First-principles data

CaF2 in Fm-3m
functional: SCAN
orientationally averaged effective hole mass (harmonic average): 1.975 mₑ

Na3CsS2 in C2/m
functional: PBEsol
formation energy: -1.0 eV/atom

TaTiO4 in I-4m2, +2% uniaxial strain along [100]
functional: revPBE
total magnetic moment per atom: 0.1 μB per atom

In3GaTe2Se2 in F222, +1.5% biaxial strain in the (100) plane
functional: PET-OMat-S (machine-learned potential)
V/N: 31 Å³/atom

Mo2W2Se7Te in Pm, +2% biaxial strain in the (001) plane
functional: GFN1-xTB (tight binding)
strain energy: 7.777 meV per atom
mean in-plane stress (negative in compression): 3.107 GPa

NbYBa2O6 in Fm-3m, +1% biaxial strain in the (111) plane
functional: PBE
strain energy: 2.238 meV per atom
mean in-plane stress (negative in compression): 2.305 GPa

Co2OS in P-6m2
functional: PET-OMat-S (machine-learned potential)
V/N: 13 Å³/atom

cubic perovskite HgCsF3 in Pm-3m
functional: GW (G0W0 from PBE)
calculated VBM–CBM gap: 2.4 eV